DFT results

With r2SCAN, we obtain for SrGe5Te6 (C2/m, No. 12) (remark: doubtful) an effective mass of electrons of 0.13 m0. Calculations on scandium aluminum nitride (Sc4AlN5) (Immm, No. 71) with PET-OMAD-S (machine-learned potential) yield a G_Hill of 159.2 GPa, a Young's modulus (Voigt–Reuss–Hill average) of 381.3 GPa, a Voigt-Reuss-Hill Poisson ratio ν_VRH of 0.197, a polycrystalline longitudinal elastic wave velocity v_l of 9.874 km/s, a polycrystalline transverse sound velocity of 6.064 km/s and a Debye temperature from elastic constants of 906.6 K.